DFT results

Task: estimate the transition-state theory on optB88-vdW//r2SCAN+rVV10 result for the reaction O-[C6H15Si]* + HfCl4 → O-HfCl3* + [C6H15Si]Cl at a full inhibitor layer of (tert-butyl)(dimethylamino)dimethylsilane (bound by SiMe2(tBu)(NMe2) + H* → SiC6H15* + C2H7N; 2.1 per nm²), less one molecule per cell, on a-SiO₂ with an OH site density of 4.1 sites/nm² (1.45 nm² surface unit cell, gas-phase pressure of 10 Pa) (remark: not checked against measurements; one patch of a glass that a learned potential made; the slab has a lower form; with estimated vibrations).
Answer: log10 of the net turnover frequency in s⁻¹ at 150 °C, neglecting competing reactions -11.5, log10 of the net turnover frequency in s⁻¹ at 250 °C, neglecting competing reactions -9.2 and log10 of the net turnover frequency in s⁻¹ at 350 °C, neglecting competing reactions -7.9

Task: estimate the transition-state theory on rev-vdW-DF2//r2SCAN+rVV10 result for the reaction Ru(C6H6)(chd·H)* + H2 → RuH(C6H6)* + chd·H2 on a-HfO₂ at 6.7 OH nm⁻² with surface-bound O-Ru(C₆H₆)(chd·H)* from the Ru(C₆H₆)(chd) + O-H* step that moves H onto chd (1.19 nm² surface unit cell, gas-phase pressure of 10 Pa) (remark: not checked against measurements; a lower path may exist; one patch of a glass that a learned potential made; other bonds change too).
Answer: log10 of the net turnover frequency in s⁻¹ at 150 °C, neglecting competing reactions -5.6, log10 of the net turnover frequency in s⁻¹ at 250 °C, neglecting competing reactions -3.9, log10 of the net turnover frequency in s⁻¹ at 350 °C, neglecting competing reactions -2.8 and log10 of the net turnover frequency in s⁻¹ at 450 °C, neglecting competing reactions -1.9